Calculated properties

With DFT-LDA, we obtain for WSbI [P-6m2] (remark: doubtful: it includes the strain energy of another functional's geometry) an E_form of 0.37 eV per atom.

Calculations on TaNb2WO8 [Cmm2] with DFT (PBE) yield an electronic DOS in a window of about ±0.4 eV centered on the Fermi energy of 0.411 states/eV per atom.

With WC, we obtain for CSi5N8 [F-43m] an average volume per atom of 7.8 Å^3/atom.

With DFT-LDA, we obtain for Cd2InVO6 [C2/m] (+2% [001] uniaxial strain, lateral dimensions fixed) a calculated energy gap of 1.03 eV.

With PET-OMat-S+D3(BJ) (machine-learned potential), we obtain for ordered Mg0.5Zn0.5O [Pmc2_1] (+2% [100] uniaxial strain, lateral dimensions fixed) a lowest optical phonon frequency at Γ (imaginary shown as negative) of 100.4 cm-1.

With DFT (PBEsol), we obtain for In6WO12 [R-3] a calculated energy gap of 2.01 eV.

With DFT (PBE), we obtain for ordered NaTa0.5Nb0.5O3 [R3] (-1.5% (0001) biaxial strain) an average volume per atom of 13.0 Å^3/atom.

With hybrid DFT (HSE06), we obtain for Al3PAs2 [Imm2] a calculated lowest direct bandgap of 2.317 eV.

With PBE0, we obtain for TiSn3S2Se6 [P3m1] (at a pressure of 4.5 GPa) a calculated energy gap of 1.17 eV.

With DFT (PBE), we obtain for RuPdSi4 [R-3m] (-1% (0001) biaxial strain) an average volume per atom of 15.5 Å^3/atom.

Calculations on silver aluminum ditelluride (AgAlTe2) [I-42d] (+1.6% (001) biaxial strain) with DFT (PBE) yield an electron effective mass m* of 0.10 m_e.

With DFT (PBEsol), we obtain for CoZnTe2 [R3m] an electronic DOS in a window of about ±0.2 eV centered on the Fermi energy of 0.687 states/eV per atom, an average electron speed at the Fermi level of 3.501 10⁵ m/s, a spin polarization near the Fermi level of -11.31 % and a maximum site-projected spin moment of 1.269 μ_B.